B substituting for Si at the coincidence interface of B20 CoSi(001) with N-terminated TiN(111), substituting on the most compressed Si site, one solute atom per 1.15 nm², matched at 6:15 surface cells, rotated by 0°, TiN strained by 1.5% and -2.4% by r2SCAN (remark: not checked against measurements; an idealized interface, with no sites tried inside the TiN; r2SCAN probably overstates its magnetism; may not be fully relaxed; the host has moments that may be an artifact; the interface was relaxed in a higher electronic state) -> energy change on moving the solute from a substitutional site in bulk CoSi to the segregation site -0.78 eV